At the r²SCAN level, Zr₂BS MAX phase shows an E_f of -1.38 eV/atom.
At the r²SCAN level, MgZrGaAl in Pmmm shows an E_f of -0.44 eV/atom.
At the r2SCAN+rVV10 level, orthorhombic AuLa₂RbS₄ in Cmcm shows an E_f of -1.87 eV/atom.
According to r²SCAN, cubic GaCuMgSc in F4̄3m has an E_f of -0.37 eV/atom.
At the r2SCAN+U level, Nd2NiO4 in Cmce shows an E_f of -2.97 eV/atom.
According to r²SCAN, monoclinic Al₈Rh₂Si in C2/m has an E_f of -0.44 eV/atom.
At the r²SCAN level, rhombohedral Pb₂CsO₄ in R3m shows an E_f of -1.14 eV/atom.
According to r²SCAN, orthorhombic Nb₂GaF₁₁ in Ibam has an E_f of -3.08 eV/atom.
According to r2SCAN+U, monoclinic PuTlBr₅ in C2/c has an E_f of -1.39 eV/atom.
At the r²SCAN level, monoclinic TiMg₃SrN₄ in Cm shows an E_f of -1.23 eV/atom.
At the r2SCAN+rVV10 level, triclinic C₁₂H₄₂Cl₁₄N₆Pb in P1̄ shows an E_f of -0.47 eV/atom.
According to r2SCAN+rVV10, P4S3I2 in P-1 has an E_f of -0.15 eV/atom.
According to r²SCAN, Ti5MnRh6 in P2/m has an E_f of -0.78 eV/atom.
According to r2SCAN+U+rVV10, MnGeBr4 in C2/m has an E_f of -0.90 eV/atom.
At the r²SCAN level, SrNiCuSi in P-6m2 shows an E_f of -0.41 eV/atom.
At the r²SCAN level, tetragonal Ga₂Ru₃Mo in P4/mmm shows an E_f of -0.25 eV/atom.
According to r²SCAN, monoclinic BiSiF₇ in P2₁ has an E_f of -3.05 eV/atom.
According to r²SCAN, rhombohedral Cu₂Ni₁₅La₂ in R3̄m has an E_f of -0.12 eV/atom.
According to r²SCAN, monoclinic CeCa₄N₄ in C2/m has an E_f of -1.17 eV/atom.
At the r2SCAN+U level, rhombohedral Zr₃MnCs₂O₈ in R3m shows an E_f of -3.06 eV/atom.
At the r2SCAN+U level, orthorhombic MnCs₂P₂O₇ in Pnma shows an E_f of -2.53 eV/atom.
According to r2SCAN+U, orthorhombic ScCuCsF₆ in Imma has an E_f of -3.24 eV/atom.
At the r²SCAN level, trigonal ZnBiCsF₆ in P3̄1c shows an E_f of -2.65 eV/atom.
At the r2SCAN+rVV10 level, Tl2RhCl6 in R-3 shows an E_f of -1.04 eV/atom.
According to r2SCAN+U+rVV10, tetragonal FeRb₂Cl₄ in I4/mmm has an E_f of -1.85 eV/atom.
According to r²SCAN, tetragonal RuMgLaRaO₆ in I4̄ has an E_f of -2.58 eV/atom.
According to r²SCAN, cubic CuRbH₂ in Fd3̄m has an E_f of -0.14 eV/atom.
At the r²SCAN level, tetragonal Pt₉FeMg₂ in P4/mmm shows an E_f of -0.52 eV/atom.
At the r²SCAN level, orthorhombic TcK₅O₄Cl₂ in Amm2 shows an E_f of -1.86 eV/atom.
At the r2SCAN+rVV10 level, EuThTe6 in Amm2 shows an E_f of -1.09 eV/atom.
According to r2SCAN+rVV10, Ca2IrSb2 in C2/m has an E_f of -0.86 eV/atom.
At the r²SCAN level, V12AuGa3 in Pmmm shows an E_f of -0.22 eV/atom.